The complex formed by a N substitutional on O and a C substitutional on O in α-quartz silica [P3₂21] (charge +1, C1 symmetry, atom: the defect's C, with 1 N and 2 Si as neighbours) was studied in r²SCAN, where its single-atom (Einstein) wavenumber (stiffest axis, with all other atoms held) equals 1085 cm-1, its single-atom (Einstein) wavenumber (middle axis, with all other atoms held) equals 793 cm-1 and its single-atom (Einstein) wavenumber (softest axis, with all other atoms held) equals 544 cm-1.
Within r²SCAN, Au on Si's site next to C on Si's site in diamond cubic Si [Fd-3m] (charge 0, Cs but nearly C3v symmetry, atom: the defect's C, with 3 Si and 1 Au as neighbours) is found to have a single-atom (Einstein) wavenumber (stiffest axis, with all other atoms held) of 603 cm-1, a single-atom (Einstein) wavenumber (middle axis, with all other atoms held) of 596 cm-1 and a single-atom (Einstein) wavenumber (softest axis, with all other atoms held) of 481 cm-1.
Within r²SCAN, Ti on Si's site next to interstitial C in 4H-SiC [P63mc] (4H polytype, charge +2, Cs symmetry, atom: the defect's C, with 1 C, 1 Si and 1 Ti as neighbours) is found to have a single-atom (Einstein) wavenumber (stiffest axis, with all other atoms held) of 1205 cm-1, a single-atom (Einstein) wavenumber (middle axis, with all other atoms held) of 585 cm-1 and a single-atom (Einstein) wavenumber (softest axis, with all other atoms held) of 423 cm-1.